formula	space group	system	theory	result
SrMnSi	P4/nmm	(100) surface, 5.9 Å film	r²SCAN	electronic DOS in a window of about ±0.2 eV centered on the Fermi energy 0.588 states/eV per atom; spin polarization ratio near the Fermi energy -3.63 %; largest local magnetic moment (spin contribution) 2.843 Bohr magnetons
Co3Ga2Al2	R-3m	-	BEEF-vdW	electronic DOS in a window of about ±0.2 eV centered on the Fermi energy 0.701 states/eV per atom